Computed values

According to r2SCAN with HSE06 band edges, RuO<sub>2</sub> on InAlAs<sub>2</sub>(110) (remark: this method failed a lab check: a barrier's change between two contacts on one III–V crystal; this method failed a lab check: a barrier's change between two nitrides or other such compounds on Si or Ge) has a barrier height Φ<sub>Bn</sub> of 0.756 eV and a barrier height Φ<sub>Bp</sub> of 0.604 eV.

According to r2SCAN+rVV10, R-3m Al4C3(0001) on P63mc ZnO(11-20), fit 3 has a work of separation per unit area of 1.55 J m⁻², a shortest interatomic distance across the interface of 1.83 Å and an interfacial dipole shift of -0.619 eV.

According to r2SCAN+rVV10 with HSE06 band edges, the YCo<sub>5</sub>(10-10)/Ag<sub>2</sub>BaGeS<sub>4</sub>(110) interface (remark: this method failed a lab check: a barrier's change between two metals on one substrate) has a barrier height Φ<sub>Bn</sub> of 0.200 eV and a barrier height Φ<sub>Bp</sub> of 1.43 eV.

At the r2SCAN+rVV10 with HSE06 band edges level, LaOI/MoSi<sub>2</sub>N<sub>4</sub> bilayer shows a conduction band offset (LaOI relative to MoSi<sub>2</sub>N<sub>4</sub>) of 1.10 eV.

According to r2SCAN+rVV10, t-HfO<sub>2</sub>(100) deposited on MgF<sub>2</sub>(100), lattice match 2 has a work of separation per unit area of 1.06 J m⁻², a shortest interatomic distance across the interface of 1.95 Å and an interfacial dipole shift of -1.34 eV.

At the r2SCAN+rVV10 level, BaZnO<sub>2</sub>(10-10) deposited on Si(111) shows a work of separation per unit area of 2.40 J m⁻², a shortest interatomic distance across the interface of 1.64 Å and an interfacial dipole shift of -1.28 eV.

According to r2SCAN+rVV10, Ag(100) deposited on AgCl(100) (remark: this method failed a lab check: work of separation) has a work of separation per unit area of 1.05 J m⁻².

At the HSE06+SOC level, InAs/In0.8125Al0.1875As0.375P0.625 on In0.75Al0.25As(001) shows a conduction band offset (In<sub>0.8125</sub>Al<sub>0.1875</sub>As<sub>0.375</sub>P<sub>0.625</sub> relative to InAs) of 0.536 eV, a valence band offset (InAs relative to In<sub>0.8125</sub>Al<sub>0.1875</sub>As<sub>0.375</sub>P<sub>0.625</sub>) of 0.345 eV, a calculated bandgap of InAs of 0.316 eV and a calculated bandgap of In<sub>0.8125</sub>Al<sub>0.1875</sub>As<sub>0.375</sub>P<sub>0.625</sub> of 1.20 eV.

According to r2SCAN with HSE06 band edges, Be on InP(110) (remark: this method failed a lab check: a barrier's change between two contacts on one III–V crystal; this method failed a lab check: a barrier's change between two nitrides or other such compounds on Si or Ge) has a barrier height Φ<sub>Bn</sub> of -0.0817 eV and a barrier height Φ<sub>Bp</sub> of 1.42 eV.

At the r2SCAN+rVV10 with HSE06 band edges level, the As(0001)/BaCu<sub>4</sub>S<sub>3</sub>(010) interface (remark: this method failed a lab check: a barrier's change between two metals on one substrate) shows a barrier height Φ<sub>Bn</sub> of 0.347 eV and a barrier height Φ<sub>Bp</sub> of 0.519 eV.

According to r2SCAN+rVV10, WN(10-10) deposited on TiN(100) has a work of separation per unit area of 1.39 J m⁻², a shortest interatomic distance across the interface of 2.08 Å and a work function of WN minus that of TiN of 2.21 eV.

At the r2SCAN+rVV10 with HSE06 band edges level, cubic GeTe(110) on top of tetragonal BaTiO<sub>3</sub>(100), lattice match 4 shows a valence band offset (GeTe relative to BaTiO<sub>3</sub>) of 3.27 eV and a conduction band offset (GeTe relative to BaTiO<sub>3</sub>) of 0.272 eV.

According to r2SCAN with HSE06 band edges, LuNb on an amorphous Al<sub>2</sub>O<sub>3</sub> substrate (remark: a learned potential made the glass; doubtful) has a barrier height Φ<sub>Bp</sub> of 4.90 eV.

According to r2SCAN+rVV10 with HSE06 band edges, the MnPt(101)/Zn<sub>2</sub>PN<sub>3</sub>(100) interface (remark: this method failed a lab check: a barrier's change between two metals on one substrate) has a barrier height Φ<sub>Bn</sub> of 2.14 eV and a barrier height Φ<sub>Bp</sub> of 2.07 eV.

At the HSE06+SOC level, a Hg0.3125Cd0.25Mg0.4375S0.6875Se0.3125/Mg0.75Hg0.25Se heterostructure, (001) orientation, at the in-plane lattice constant of Mg0.75Hg0.25Se shows a conduction band offset (Mg0.75Hg0.25Se relative to Hg0.3125Cd0.25Mg0.4375S0.6875Se0.3125) of 0.284 eV and a calculated bandgap of Mg0.75Hg0.25Se of 2.11 eV.

According to r2SCAN+rVV10, Pm-3m Cu3Au(110) on Im-3m W(110) has a work of separation per unit area of 4.09 J m⁻², a shortest interatomic distance across the interface of 2.50 Å and a work function of Cu<sub>3</sub>Au minus that of W of -0.506 eV.